Task: estimate the vdW-DF-cx result for AlGaTi2 [Pmmm, no. 47].
Answer: density of states within about 0.2 eV of the Fermi energy 0.817 states/eV per atom